V2Al (P4_2/mnm), -3.6% equibiaxial strain in (001) / PBE / electronic density of states near the Fermi level (within about 0.4 eV) 0.936 states/eV per atom / energy difference ΔE with respect to the unstrained lattice 35.99 meV atom⁻¹ / mean in-plane stress σ_∥ (positive = tensile) -12.09 GPa
Nb3WO8 (Cmmm), +1% equibiaxial strain in (010) / r²SCAN / electronic density of states near the Fermi level (within about 0.4 eV) 0.428 states/eV per atom / energy difference ΔE with respect to the unstrained lattice 4.196 meV atom⁻¹ / mean in-plane stress σ_∥ (positive = tensile) 5.933 GPa
HfTi3Si4 (P21/m), P21/m order with 30% unlike pairs / r²SCAN / electronic density of states near the Fermi level (within about 0.4 eV) 0.354 states/eV per atom / E − E(Pm ordering) 3.057 meV atom⁻¹
VMo3S6Se2 (Pm), at the lattice parameters of TaMo3S6Se2 / LDA (remark: doubtful) / electronic density of states near the Fermi level (within about 0.4 eV) 0.256 states/eV per atom
cobalt aluminide (R-3m), R-3m atomic arrangement / LDA / electronic density of states near the Fermi level (within about 0.4 eV) 0.917 states/eV per atom / spin polarisation in the vicinity of the Fermi level -46.31 % / highest spin moment of any atom 0.819 μB
Ni5AuZn6 (Pmmm), +1% equibiaxial strain in (100) / PBE / electronic density of states near the Fermi level (within about 0.4 eV) 0.382 states/eV per atom / energy difference ΔE with respect to the unstrained lattice 1.170 meV atom⁻¹ / mean in-plane stress σ_∥ (positive = tensile) 1.121 GPa
Ta3NbCo8 (R3m), no spin / RPBE / electronic density of states near the Fermi level (within about 0.4 eV) 1.495 states/eV per atom
TaMn6Al3As3 (P-6m2), -1.2% equibiaxial strain in (0001) / PBEsol / electronic density of states near the Fermi level (within about 0.4 eV) 0.719 states/eV per atom / spin polarisation in the vicinity of the Fermi level 11.93 % / highest spin moment of any atom 1.897 μB / energy difference ΔE with respect to the unstrained lattice 5.263 meV atom⁻¹ / mean in-plane stress σ_∥ (positive = tensile) -5.066 GPa
Hf6CN5 (C2/m), [100] axis strained uniaxially by +1.6% / LDA / electronic density of states near the Fermi level (within about 0.4 eV) 0.259 states/eV per atom
Ba3Au2 (R-3), (0001) biaxial strain, ε_∥ = +2%, ε_⊥ = 0 / LDA / electronic density of states near the Fermi level (within about 0.4 eV) 0.845 states/eV per atom
AlVAs2I2 (Amm2), -1.5% uniaxial strain along [100] / PBE+D3(BJ) / electronic density of states near the Fermi level (within about 0.4 eV) 0.493 states/eV per atom / highest spin moment of any atom 2.316 μB / energy difference ΔE with respect to the unstrained lattice 0.978 meV atom⁻¹ / σ (uniaxial, tension positive) -0.801 GPa
TiPtSi (Pnma), at the lattice parameters of ZrPtSi / r²SCAN / electronic density of states near the Fermi level (within about 0.4 eV) 0.480 states/eV per atom